First-principles data

At the optB88-vdW level, orthorhombic PtTe<sub>5</sub> in Cmmm, no. 65 (at 3 GPa) shows a DOS near E<sub>F</sub> (about ±0.2 eV) of 0.366 states/eV per atom.

At the vdW-DF2 level, orthorhombic CaScZn<sub>4</sub> in Pmmm, no. 47 (+2% equibiaxial strain in (001)) shows a DOS near E<sub>F</sub> (about ±0.2 eV) of 0.734 states/eV per atom, a strain energy of 5.185 meV atom⁻¹ and an average in-plane normal stress (+ tensile, − compressive) of 2.009 GPa.